formula & space group & theory & shear modulus [GPa] & Young's modulus [GPa] \\
\hline
Zn$_{19}$Zr$_{19}$NbN$_{40}$ & #8 & r²SCAN & 83 & 216 \\
Re$_{2}$RuC & #187 & r²SCAN & 246 & 610 \\
tin sesquioxide (Sn$_{2}$O$_{3}$) & #29 & r²SCAN+rVV10 & 37 & 89 \\
ZnAlPSe & #31 & r²SCAN & 40 & 101 \\
Sr$_{6}$MgFe$_{2}$WO$_{14}$ & #75 & r²SCAN+U & 75 & 188 \\
ordered Sc$_{1.5}$In$_{0.5}$N & #194 & r²SCAN+rVV10 & 96 & 231 \\
lead hafnate (PbHfO$_{3}$) & #161 & r²SCAN & 66 & 161 \\
Sr$_{3}$BN$_{3}$ & #123 & r²SCAN & 21 & 57 \\
Cs$_{2}$VSe$_{3}$ & #12 & r²SCAN+rVV10 & 7 & 18 \\
Mn$_{5}$Fe$_{5}$Ga$_{2}$ & #12 & r²SCAN & 55 & 144 \\
Ca$_{14}$Ti$_{13}$H$_{4}$O$_{38}$ & #6 & r²SCAN+U & 84 & 212 \\
Hf4InGaN2 & Pmmn & r²SCAN & 101 & 251 \\
Ga$_{3}$O(NO$_{2}$)$_{3}$(NO$_{3}$)$_{4}$ & #146 & r²SCAN & 4 & 12 \\
Zn$_{2}$TiGeO$_{6}$ & #146 & r²SCAN & 62 & 168 \\
inverse perovskite La$_{3}$InO & - & r²SCAN & 40 & 100 \\
BaAuC6 & Immm & r²SCAN+rVV10 & 60 & 145 \\
Ir2CuGe & Fm-3m & PBEsol & 84 & 227 \\
CuScHf3Ge4Se12 & R3m & r²SCAN+D4 & 23 & 55 \\
Ni$_{4}$Pd$_{5}$ & #71 & r²SCAN & 67 & 179 \\
YCu$_{3}$P$_{2}$ & #164 & r²SCAN & 28 & 78 \\
CmBN$_{2}$ & #167 & r²SCAN & 70 & 183 \\
Ti$_{5}$TcO$_{12}$ & #113 & r²SCAN & 112 & 290 \\
barium monosilicide (BaSi) & #63 & r²SCAN & 21 & 53 \\
MgPt$_{3}$ & #221 & r²SCAN & 86 & 226 \\
RbBaBiF6 & Cm & r²SCAN+U & 19 & 50 \\
BaZr$_{4}$Re$_{3}$Bi & #129 & PBEsol & 37 & 95 \\
CsSc$_{6}$Te$_{8}$ & #147 & r²SCAN & 24 & 61 \\
HoErOs2B4 & P21/m & r²SCAN+rVV10 & 144 & 356 \\
HfNi$_{5}$Pt$_{5}$ZnAl$_{8}$ & #82 & r²SCAN & 43 & 119 \\
ScZr2NbC2N2 & R-3m & r²SCAN & 183 & 441 \\
LaPd$_{2}$Ge & #62 & r²SCAN & 30 & 82 \\
CrGe$_{2}$ & #140 & r²SCAN & 75 & 165 \\